formula	case	functional	remark	result
the reactant complex of the gas-phase protolysis GaClF2 + HCl → GaCl2F + HF	singlet	ωB97M-V//ωB97X-D3(BJ)	not checked against measurements	298 K enthalpy referenced to the isolated reactants -40.1 kJ mol⁻¹
O-site vacancy in amorphous quaternary In–Ga–Zn–O, In:Ga:Zn = 1:2:1	mean over sites	HSE06 + transition-state theory with r²SCAN prefactors	a learned potential made the glass; not checked against measurements; leaves out hops that are too fast for the theory, which lowers the mean	log10(k/s⁻¹) for the lowest-barrier vacancy jump at 250 °C, q = +2 7.0; log10(k/s⁻¹) for the lowest-barrier vacancy jump at 400 °C, q = +2 8.3